Calculated properties

DFT (r2SCAN) gives Mg5SiP2 (C2/c) a net magnetization of 0.00 μ_B/atom.

r2SCAN+U predicts that Cr5 O12 (R-3) has a compression modulus of 29 GPa.

DFT (r2SCAN) gives Mg1 Mn1 O2 (R-3m) a ΔHf of -2.40 eV/atom.

DFT (r2SCAN) predicts that Au2 O4 Sr3 (C2/m) has a calculated lowest direct bandgap of 2.31 eV.

AFQMC on cohesion (against r2SCAN+rVV10) predicts that Li1 S1 Te1 Y1 (R3m) has a cohesive energy correction ΔE_coh from AFQMC of -0.01 eV/atom.

DFT (r2SCAN) gives CuGa3O5 (P21/m) a net magnetization of 0.00 μ_B/atom.

r2SCAN+rVV10 predicts that AgNiPS4 (P21/m) has a calculated bandgap energy of 0.73 eV.

DFT (r2SCAN) predicts that Be23Si5N22 (Pmm2) has a rigidity modulus of 201 GPa and a modulus of elasticity of 470 GPa.

DFT (r2SCAN) gives Co5 Zn4 (I4/mmm) a net magnetization of 0.89 μ_B/atom.

DFT (r2SCAN) gives H6 Sr1 Th2 (0001) (P-3m1) a workfunction of 3.15 eV.

GW (G₀W₀@r2SCAN) gives Ag1 P2 (P21/c) a calculated bandgap energy of 1.15 eV.

r2SCAN+rVV10 gives Co3 Ni1 S4 (P-3m1) a maximum local magnetic moment of 1.83 Bohr magnetons, a saturation magnetization of 0.00 T, an abs(P(EF)) of 0.00 % and an E(lowest non-FM order) − E(FM) of -77 meV per magnetic atom.

r2SCAN+rVV10 predicts that S7 W3 (P1) has a ΔHf of -0.82 eV/atom.

DFT (r2SCAN) gives Ga5 Nb1 Ru6 (Cmmm) a net magnetization of 0.00 μ_B/atom.

r2SCAN+U+rVV10 gives Cu2 O4 Ti1 (P-1) a maximum local magnetic moment of 0.69 Bohr magnetons, a saturation magnetization of 0.00 T and an E(lowest non-FM order) − E(FM) of -18 meV per magnetic atom.

DFT (r2SCAN) gives Cu1 Mo1 N4 Zr2 (P63/mmc) a net magnetization of 0.00 μ_B/atom.

DFT (r2SCAN) gives CoNiIn3 (C222) a compression modulus of 94 GPa.

When CoS2 (Pa-3) is measured, the bulk modulus is 118.3 GPa (cattierite, single crystal, isothermal, linear P-V fit to 3.6 GPa, static compression). DFT (r2SCAN) gives pyrite CoS2 a compression modulus of 117 GPa.

r2SCAN+U predicts that Mn2 Mo1 O6 (P-1) has a density ρ of 4.07 g cm⁻³ and an E_compound − E_competing phases of 89 meV per atom.

DFT (r2SCAN) gives SrRhAl (P-6m2) a net magnetization of 0.00 μ_B/atom.

DFT (r2SCAN) predicts that Al1 Ba1 Ni2 (Cmmm) has a ΔHf of -0.21 eV/atom.

DFT (r2SCAN) predicts that BaTi4Cu2 (Cmmm) has a ΔHf of -0.08 eV/atom.

DFT (r2SCAN) predicts that Mn3 Ni24 Si5 (100) (Pm-3m) has a surface energy σ of 2.37 J m⁻².

DFT (r2SCAN) gives Ba1 O3 Re1 (100) (C2/m) an ionization potential (IP) of 2.76 eV.